Simulation summary

formula, space group, functional, logarithmic volume derivative of the magnetic moment, bulk modulus [GPa]
La2InGe, Amm2, r²SCAN, 0.11, 58.0